First-principles data

HISS + one-dimensional multiphonon theory with HSE06 coupling gives the (C(Si)–F(C)) defect complex in 4H-SiC (hexagonal (h) Si site and quasicubic (k) C site, spin moment 0 μB (q = +3) and 1 μB (q = +2), metastable at q = +3) (remark: the repulsion is overstated; such values missed their lab check badly, and real capture can be far faster) a direct nonradiative multiphonon hole capture cross section at T = 300 K, initial charge state +2 of 2.9e-22 cm².

HSE06 + one-dimensional multiphonon theory predicts that the (Mg(Ga)–V(Ga)) defect complex in wurtzite GaN (μ_tot(q = -2) = 2 μB, μ_tot(q = -3) = 1 μB) (remark: the pair isn't bound at some charges; from an extrapolated curve; other routes probably dominate; such values missed their lab check badly, and real capture can be far faster) has a direct nonradiative multiphonon hole capture cross section at T = 300 K, initial charge state -3 of 2.3e-23 cm², a direct nonradiative multiphonon hole capture cross section at T = 150 K, initial charge state -3 of 6.9e-24 cm², a direct nonradiative multiphonon hole capture cross section at T = 450 K, initial charge state -3 of 1.7e-22 cm², a hole trapping coefficient at 300 K via direct multiphonon emission, trap charge state -3 prior to capture of 2.3e-16 cm³/s and an activation energy of the hole capture cross section near 300 K for charge state -3 of 0.09 eV.

r2SCAN + one-dimensional multiphonon theory with HSE06 coupling gives the (Nb(Hf)–H(i)) defect complex in monoclinic HfO2 (μ_tot(q = +1) = 1 μB, μ_tot(q = 0) = 0 μB, q = +1 in a metastable atomic configuration) (remark: a lower electronic state was found; one vibration describes it poorly; such values missed their lab check badly, and real capture can be far faster) a direct non-radiative multiphonon capture cross-section for electrons at 300 K, defect initially in charge state +1 of 3.1e-15 cm².